- Zn5TeS2Se2 [P1, No. 1]: optPBE-vdW hole mass (harmonic mean over directions) 0.294 m_e